[hybrid DFT (HSE06)] RbCu₃SSe in P3m1, trigonal: calculated Eg (direct) = 2.889 eV, hole effective mass mh* harmonically averaged over directions = 0.734 m0, VRH shear modulus G = 7.75 GPa, Young's modulus E in the Hill approximation = 19.63 GPa, elastic stiffness c11 = 28.47 GPa, elastic stiffness c12 = 9.79 GPa